compound, space group, case, functional, CBM effective mass [m_e]
C5H8Te3, C2/c, at 4 GPa, DFT (LDA), 0.46
trigonal Mg6SeS2Te3, #157, +0.5% biaxial strain in the (0001) plane, hybrid DFT (HSE06), 0.24
rhombohedral HgMg4Se2Te3, #160, -1.6% uniaxial strain along [11-20], DFT-PBEsol, 0.11
cubic KYbBr3, #221, +1.5% biaxial strain in the (111) plane, DFT-PBEsol, 0.36